Calculated properties

Q: What does HISS give for neutral Ag_Mg in Mg3Y3AuAgCu (space group P3) (27-atom cell)?
A: The near-Fermi-level density of states (DOS, window half-width ≈ 0.4 eV) is 0.633 states/eV per atom.

Q: What does r²SCAN give for Zn_Sn in Sc4Au3Sn (space group R-3m) (1 in 4)?
A: The near-Fermi-level density of states (DOS, window half-width ≈ 0.4 eV) is 0.711 states/eV per atom.

Task: estimate the GGA-PBEsol result for ordered Hf0.25Zr0.75Bi (space group Pmmn).
Answer: near-Fermi-level density of states (DOS, window half-width ≈ 0.4 eV) 0.601 states/eV per atom

Task: estimate the r²SCAN result for a neutral Ga vacancy (site 3 of 3) in Ca2ZnGa4Al3 (space group P-4m2) (30-atom cell).
Answer: near-Fermi-level density of states (DOS, window half-width ≈ 0.4 eV) 0.254 states/eV per atom

Q: What does r²SCAN give for N_O in GdNiO3 (space group R-3c) (16.7% N)?
A: The near-Fermi-level density of states (DOS, window half-width ≈ 0.4 eV) is 0.214 states/eV per atom, the degree of spin polarisation around EF is 74.68 %, the total spin magnetic moment of the cell is 15 μ_B and the highest spin moment of any atom is 6.920 μ_B.

Task: estimate the GGA-PBEsol result for Pt3Cu8 (space group C2/m).
Answer: near-Fermi-level density of states (DOS, window half-width ≈ 0.4 eV) 0.385 states/eV per atom

Task: estimate the r²SCAN result for As_Ge (site 3 of 4) in Ge4C (space group R-3m) (1 in 24).
Answer: near-Fermi-level density of states (DOS, window half-width ≈ 0.4 eV) 0.145 states/eV per atom

Task: estimate the r2SCAN+SOC result for Ga_B in ZrCo2BSi (space group I4mm) (1 in 5).
Answer: near-Fermi-level density of states (DOS, window half-width ≈ 0.4 eV) 0.481 states/eV per atom

Task: estimate the r²SCAN result for neutral V_Pd (next to 8 Pd and 4 Te) in TaPd6Te (space group P4/mmm) (32-atom cell).
Answer: near-Fermi-level density of states (DOS, window half-width ≈ 0.4 eV) 0.493 states/eV per atom

Task: estimate the r2SCAN+SOC result for La_Ca in CaPd4P2 (space group P42/mnm) (25% La).
Answer: near-Fermi-level density of states (DOS, window half-width ≈ 0.4 eV) 0.511 states/eV per atom

Q: What does HSE give for Ti2CuAl3 (space group P3m1)?
A: The near-Fermi-level density of states (DOS, window half-width ≈ 0.4 eV) is 0.494 states/eV per atom.

Q: What does HSE give for Nb3Rh (space group Pm-3n)?
A: The near-Fermi-level density of states (DOS, window half-width ≈ 0.4 eV) is 0.543 states/eV per atom.